Simulation summary

Within HSE03, monoclinic La6Al3Ga2Ge (space group C2, No. 5) (remark: doubtful: the cell and its end members may not have kept one structure) is found to have an alloy formation enthalpy from the Amm2 parent compounds La2AlGa and La2AlGe of -3.136 meV/atom.